First-principles data

At the DFT-PBEsol level, Br4CoCr in Cmmm, orthorhombic (remark: doubtful) shows a near-Fermi-level density of states (DOS, window half-width ≈ 0.2 eV) of 0.844 states/eV per atom.